Simulation summary

hydroxylated α-cristobalite SiO2(101) (single silanols, 4.9 OH/nm²), band of the C-O stretch of CO bonded to Ru (the lower in wavenumber of 2 such; one mode per cell) at the reacting site after the step O-Ru(C5H5)(CO)2* + H2O → O-Ru(OH)(CO)2* + CpH (earlier: RuCpEt(CO)2 binds at O-H and loses Et as C2H6), cell area 1.6 nm² | rev-vdW-DF2 (remark: such values missed their lab check in r2SCAN+rVV10; the product may have lower forms) | band position (harmonic approximation) 2008 cm^-1
hydroxylated monoclinic HfO2(-111), with 2.3 terminal OH and 2.3 bridging OH per nm², band of the bend of OH bonded to two Hf (the higher in wavenumber of 2 such; one mode per cell) at the reacting site before the step O-MoF5* + H2O → O-MoF4(OH)* + HF (earlier: MoF6 binds at O-H and loses F as HF), 1.3 nm² cell | rev-vdW-DF2 (remark: such values missed their lab check in r2SCAN+rVV10; other bonds also changed, which the equation doesn't show) | band position (harmonic approximation) 761 cm^-1
Ru(0001), with a quarter layer of O in hcp hollows (2×2), band of the bend of CH bonded to two C and Ru (the 3rd highest in wavenumber of 7 such; 2 modes per cell) at the reacting site after the step RuCp2 → Ru(C5H5)* + C5H5*, 1.0 nm² cell | rev-vdW-DF2 (remark: such values missed their lab check in r2SCAN+rVV10; another conformer than in r2SCAN+rVV10; the product may have lower forms) | intensity-weighted ⟨ν̃_harm⟩ 1219 cm^-1
amorphous InGaZnO4 surface with 6.9 OH groups per nm², band of the rock of SiH2 bonded to two O (mixed with the skeletal bend at SiH2 bonded to two O; one mode per cell) at the reacting site after the step O-SiH3* + H2O → O-SiH2(OH)* + H2 (earlier: SiH3(NiPr2) binds at O-H and loses NiPr2 as HNiPr2), cell area 1.2 nm² | DFT-PBEsol (remark: such values missed their lab check in r2SCAN+rVV10; one small patch, and a learned potential made the glass; the product may have lower forms) | band position (harmonic approximation) 703 cm^-1
Si0.25Ge0.75(001)-2×1:H (termination intact outside the reaction site), gain peak (mostly the symmetric B-H stretch of BH2 bonded to two Si) in the infrared difference spectrum (after less before, reacting groups only, field normal to the surface, 20 cm-1 line width) of the step B2H6(g) → BH3* + BH3(g) (at the two atoms of one dimer (bare Si and bare Si)), cell area 2.5 nm² | r2SCAN+rVV10 (remark: the product may have lower forms) | band position (harmonic approximation) 2510 cm^-1
hydroxylated α-Al2O3(0001) surface with 15.3 bridging OH groups per nm², band of the skeletal bend at C bonded to O and Ru (mixed with the skeletal bend at Ru bonded to six C and O; the higher in wavenumber of 2 such; one mode per cell) at the reacting site after the step Ru(chd)(CO)3 → Ru(chd)(CO)2* + CO (chd = 1,3-cyclohexadiene), cell area 1.4 nm² | rev-vdW-DF2 (remark: such values missed their lab check in r2SCAN+rVV10; the product may have lower forms; less sure, as it couples to atoms that were held) | band position (harmonic approximation) 543 cm^-1
GaN(10-10) slab with a single H adsorbed on every top-layer N and a single NH2 on every top-layer Ga, gain peak (mostly the antisymmetric N-H stretch of hydrogen-bonded NH2 bonded to Ga) in the infrared difference spectrum (after less before, reacting groups only, field normal to the surface, 20 cm-1 line width) of the step N-H* + SiMe3(NMe2) → N-SiMe3* + HNMe2, cell area 1.0 nm² | r2SCAN+rVV10 (remark: the product may have lower forms) | band position (harmonic approximation) 3550 cm^-1
uncovered (110) face of molybdenum, band of the symmetric stretch of H bonded to Mo and Si (mixed with the antisymmetric stretch of H bonded to Mo and Si; 2 modes per cell) at the reacting site after the step SiH4 → SiH3* + H*, cell area 1.1 nm² | rev-vdW-DF2 (remark: such values missed their lab check in r2SCAN+rVV10; the product may have lower forms) | intensity-weighted ⟨ν̃_harm⟩ 1462 cm^-1
germanium (100)-(2×1) surface with one SH group and one hydrogen atom per dimer and the groups lined up on one side of the row, band of the Hf-Cl stretch of Cl bonded to Hf (the lower in wavenumber of 2 such; one mode per cell) at the reacting site after the step S-H* + HfCl4 → S-HfCl3* + HCl, cell area 1.3 nm² | r2SCAN+rVV10 (remark: the product may have lower forms) | band position (harmonic approximation) 321 cm^-1 | harmonic band position after H → D exchange 320 cm^-1
ordered Hf0.5Zr0.5O2 [Pc], defect pair of Si incorporated on the Hf sublattice and W incorporated on the Hf sublattice, polar orthorhombic phase, Hf and Zr in alternate (001) planes, charge +2, C1 symmetry, further mode above the host's phonon bands: the only one, largest on an O with 1 W, 2 Zr and 5 O as neighbours | DFT-r2SCAN | harmonic wavenumber ν̃ 836 cm^-1
3C-SiC [F-43m], vacancy of Si next to interstitial H, 3C polytype, charge -1, C3v symmetry, local vibrational mode: the highest of 2, mainly a stretch of C-H | RPBE at r2SCAN's lattice | harmonic wavenumber ν̃ 2969 cm^-1
uncovered (111) face of silver, band of the skeletal bend at N bonded to two Ag and two C (mixed with the rock of CH3 bonded to N; one mode per cell) at the reacting site after the step SiMe3(NMe2) → SiMe3* + NMe2*, cell area 1.2 nm² | rev-vdW-DF2 (remark: such values missed their lab check in r2SCAN+rVV10; the product may have lower forms) | band position (harmonic approximation) 463 cm^-1
OH-modified Si(111) with one Si–OH bond at every surface Si atom, band of the Si-O stretch of O bonded to Hf and Si (mixed with the bend of OH bonded to Si; one mode per cell) at the reacting site after the step O-H* + HfCl4 → O-HfCl3* + HCl, cell area 1.2 nm² | DFT-PBEsol (remark: an idealized termination; the product may have lower forms) | band position (harmonic approximation) 913 cm^-1
2H-MoS2 [P6_3/mmc], defect pair of C incorporated on the S sublattice and F incorporated on the S sublattice, 2H polytype, at the measured lattice, charge -1, Cs symmetry, local vibrational mode: the highest of 4 | RPBE | harmonic wavenumber ν̃ 703 cm^-1
W(110)-(2×1)-O with O in threefold hollows at half-monolayer coverage, band of the rock of CH3 bonded to Si (the highest in wavenumber of 3 such; 3 modes per cell) at the reacting site after the step SiMe3(NMe2) → SiMe3* + NMe2*, cell area 1.1 nm² | rev-vdW-DF2 (remark: such values missed their lab check in r2SCAN+rVV10; the product may have lower forms) | intensity-weighted ⟨ν̃_harm⟩ 830 cm^-1
AlN(10-10) slab with a single H adsorbed on every top-layer N and a single NH2 on every top-layer Al, band of the rock of CH3 bonded to C (mixed with the rock of CH2 bonded to C and N; the lower in wavenumber of 2 such; 2 modes per cell) at the reacting site after the step N-H* + Hf(NEtMe)4 → N-Hf(NEtMe)3* + HNEtMe, cell area 0.9 nm² | DFT-PBEsol (remark: the product may have lower forms) | intensity-weighted ⟨ν̃_harm⟩ 753 cm^-1
β-Si3N4(0001) with 6.0 NH2 and 6.0 NH per nm², band of the symmetric N-H stretch of weakly hydrogen-bonded NH2 bonded to Hf and Si (one mode per cell) at the reacting site after the step N-H* + HfBr4 → N-HfBr3* + HBr, 1.5 nm² cell | DFT-PBEsol (remark: such values missed their lab check in r2SCAN+rVV10; the product may have lower forms) | band position (harmonic approximation) 3299 cm^-1
HfSiO4 [I4_1/amd], defect pair of Al incorporated on the Si sublattice and an O vacancy, charge +1, Cs symmetry, local vibrational mode: the highest of 2, in a phonon gap | RPBE at r2SCAN's lattice (remark: its lab check passed, but had no case like this) | harmonic wavenumber ν̃ 838 cm^-1
uncovered (111) face of iridium, band of the bend of CH bonded to two C and Ir (mixed with the C-C stretch of CH bonded to two C and Ir; the highest in wavenumber of 5 such; 2 modes per cell) at the reacting site after the step RuCp2 → Ru(C5H5)* + C5H5*, cell area 1.0 nm² | r2SCAN+rVV10 (remark: such values missed their lab check in r2SCAN+rVV10; the product may have lower forms) | intensity-weighted ⟨ν̃_harm⟩ 1370 cm^-1 | harmonic band position after H → D exchange 1241 cm^-1